At the DFT-HSE06 level, orthorhombic AgInTe (space group Pnma) shows a calculated band gap of 0.65 eV.
At the r2SCAN+rVV10 level, tetragonal Tl₂BaI₄ (space group I4/mmm) shows a lowest optical vibration of -14 cm⁻¹ and a top vibration frequency of 110 cm⁻¹.